Simulation summary

gaseous SnI2, name: tin diiodide by G0W0@ωB97X-D3(BJ)//ωB97X-D3(BJ) (remark: not checked against measurements) → binding energy of occupied level 2 counted down from the HOMO, degenerate levels counted once 9.4 eV, binding energy of occupied level 3 counted down from the HOMO, degenerate levels counted once 9.7 eV, binding energy of occupied level 4 counted down from the HOMO, degenerate levels counted once 10.3 eV, binding energy of occupied level 5 counted down from the HOMO, degenerate levels counted once 10.6 eV, binding energy of occupied level 6 counted down from the HOMO, degenerate levels counted once 11.2 eV, binding energy of occupied level 7 counted down from the HOMO, degenerate levels counted once 15.1 eV
gaseous [LiH]2, name: lithium hydride dimer by G0W0@ωB97X-D3(BJ)//ωB97X-D3(BJ) (remark: not checked against measurements) → binding energy of occupied level 2 counted down from the HOMO, degenerate levels counted once 9.8 eV
gaseous MgEt(NH2), name: amido(ethyl)magnesium by G0W0@ωB97X-D3(BJ)//ωB97X-D3(BJ) (remark: not checked against measurements) → binding energy of occupied level 2 counted down from the HOMO, degenerate levels counted once 8.9 eV, binding energy of occupied level 3 counted down from the HOMO, degenerate levels counted once 12.1 eV, binding energy of occupied level 4 counted down from the HOMO, degenerate levels counted once 12.4 eV, binding energy of occupied level 5 counted down from the HOMO, degenerate levels counted once 12.4 eV, binding energy of occupied level 6 counted down from the HOMO, degenerate levels counted once 14.2 eV, binding energy of occupied level 7 counted down from the HOMO, degenerate levels counted once 14.8 eV
gaseous Sn(OH)(dmamp), name: (1-dimethylamino-2-methyl-2-propoxo)(hydroxo)tin by G0W0@ωB97X-D3(BJ)//ωB97X-D3(BJ) (remark: not checked against measurements) → binding energy of occupied level 2 counted down from the HOMO, degenerate levels counted once 9.2 eV, binding energy of occupied level 3 counted down from the HOMO, degenerate levels counted once 9.8 eV, binding energy of occupied level 4 counted down from the HOMO, degenerate levels counted once 10.4 eV, binding energy of occupied level 5 counted down from the HOMO, degenerate levels counted once 10.8 eV, binding energy of occupied level 6 counted down from the HOMO, degenerate levels counted once 11.9 eV, binding energy of occupied level 7 counted down from the HOMO, degenerate levels counted once 12.1 eV
gaseous InH2(NHMe), name: dihydrido(methylamido)indium by G0W0@ωB97X-D3(BJ)//ωB97X-D3(BJ) (remark: not checked against measurements) → binding energy of occupied level 2 counted down from the HOMO, degenerate levels counted once 10.8 eV, binding energy of occupied level 3 counted down from the HOMO, degenerate levels counted once 11.1 eV, binding energy of occupied level 4 counted down from the HOMO, degenerate levels counted once 13.5 eV, binding energy of occupied level 5 counted down from the HOMO, degenerate levels counted once 14.6 eV, binding energy of occupied level 6 counted down from the HOMO, degenerate levels counted once 14.6 eV, binding energy of occupied level 7 counted down from the HOMO, degenerate levels counted once 15.9 eV
gaseous Mg(OH)(Me-amd), name: (N,N'-dimethylacetamidinato)(hydroxo)magnesium by G0W0@ωB97X-D3(BJ)//ωB97X-D3(BJ) (remark: not checked against measurements) → binding energy of occupied level 2 counted down from the HOMO, degenerate levels counted once 10.1 eV, binding energy of occupied level 3 counted down from the HOMO, degenerate levels counted once 10.5 eV, binding energy of occupied level 4 counted down from the HOMO, degenerate levels counted once 11.0 eV, binding energy of occupied level 5 counted down from the HOMO, degenerate levels counted once 11.7 eV, binding energy of occupied level 6 counted down from the HOMO, degenerate levels counted once 13.6 eV, binding energy of occupied level 7 counted down from the HOMO, degenerate levels counted once 14.0 eV